Calculated properties

At the HSE level, a thin film exposing the (110) face of MgNbCo<sub>2</sub> (~11 Å thick, outermost Mg replaced by Ag) shows a DOS within ~0.2 eV of E<sub>F</sub> of 0.487 states/eV per atom. According to GGA-PBEsol, a (11-20) slab of Pd<sub>2</sub>NiAu [R-3m] (slab thickness = 8.3 Å) has a DOS within ~0.2 eV of E<sub>F</sub> of 1.410 states/eV per atom, a spin polarization near the Fermi level of -65.77 % and a maximum local spin moment of 0.966 μB. According to r2SCAN+SOC, a (110) slab of Ta<sub>3</sub>Mo<sub>2</sub> [I4/mmm] (slab thickness = 9.1 Å) has a DOS within ~0.2 eV of E<sub>F</sub> of 0.788 states/eV per atom. According to GGA-PBEsol, a (100) slab of C49 zirconium disilicide (slab thickness = 5.5 Å) has a DOS within ~0.2 eV of E<sub>F</sub> of 0.801 states/eV per atom.